Calculated properties

SOGGA run on monoclinic Co8RhTa3 (space group P2/m), Ti substitutional on Ta (next to 10 Co and 2 Rh), 1 in 6 finished: DOS near E_F (about ±0.4 eV) = 1.132 states/eV per atom
SOGGA run on rhombohedral Co4Fe3 (space group R3m), neutral Co-site vacancy (next to 2 Co and 6 Fe), 28-atom cell finished: DOS near E_F (about ±0.4 eV) = 1.046 states/eV per atom, spin polarization ratio near the Fermi energy = -61.48 %, total magnetization of the cell = 56.97 Bohr magnetons, highest spin magnetic moment among all atomic sites = 2.672 Bohr magnetons
HISS run on Ta2Cr (space group I4/mmm), Ti substituting for Cr, 1 in 9 finished: DOS near E_F (about ±0.4 eV) = 0.664 states/eV per atom
DFT-r2SCAN run on monoclinic CrNb3 (space group C2/m) finished: DOS near E_F (about ±0.4 eV) = 1.026 states/eV per atom, polycrystalline shear modulus in the Voigt-Reuss-Hill approximation = 37.97 GPa, Young's modulus (Voigt–Reuss–Hill average) = 106.7 GPa, isotropic Poisson ratio (VRH) = 0.405, aggregate compressional wave velocity V_P = 5.333 km s⁻¹, S-wave velocity of the polycrystalline material = 2.131 km s⁻¹
OFR2 run on tetragonal Al2Co4NbTi (space group P-4m2), Zr substitutional on Ti, 1 in 4 finished: DOS near E_F (about ±0.4 eV) = 0.821 states/eV per atom
DFT-PBEsol run on rhombohedral InHf4Te8 (space group R-3m), neutral In interstitial, 26-atom cell finished: DOS near E_F (about ±0.4 eV) = 0.402 states/eV per atom
DFT-r2SCAN run on hexagonal InSc2Se (space group P63/mmc) finished: DOS near E_F (about ±0.4 eV) = 0.563 states/eV per atom
GAM run on hexagonal Sc2S (space group P63mc), Cl substitutional on S, 1 in 8 (remark: doubtful: the average over energy may be far from the value at the Fermi level itself, and can even change the other way) finished: DOS near E_F (about ±0.4 eV) = 0.986 states/eV per atom
DFT-PBEsol run on triclinic Au4Pd5Mg4 (space group P-1), Fe substitutional on Pd (next to 3 Au, 5 Mg and 4 Pd), 1 in 10 finished: DOS near E_F (about ±0.4 eV) = 0.433 states/eV per atom, spin polarization ratio near the Fermi energy = -22.86 %, total magnetization of the cell = 3.211 Bohr magnetons, highest spin magnetic moment among all atomic sites = 3.049 Bohr magnetons
DFT-PBEsol run on orthorhombic NiCo3SiGe (space group Pmn21) finished: DOS near E_F (about ±0.4 eV) = 0.874 states/eV per atom, spin polarization ratio near the Fermi energy = -22.33 %, polycrystalline shear modulus in the Voigt-Reuss-Hill approximation = 95.27 GPa, Young's modulus (Voigt–Reuss–Hill average) = 250.4 GPa, highest spin magnetic moment among all atomic sites = 0.588 Bohr magnetons, isotropic Poisson ratio (VRH) = 0.314
DFT-HSE06 run on orthorhombic AgCo3Nb2 (space group Ama2), neutral Ag antisite on the Co site (site 1 of 3), 36-atom cell finished: DOS near E_F (about ±0.4 eV) = 0.657 states/eV per atom
DFT-PBEsol run on cubic CrMg6S8 (space group Fm-3m) finished: DOS near E_F (about ±0.4 eV) = 0.462 states/eV per atom, spin polarization ratio near the Fermi energy = 53.92 %, highest spin magnetic moment among all atomic sites = 2.294 Bohr magnetons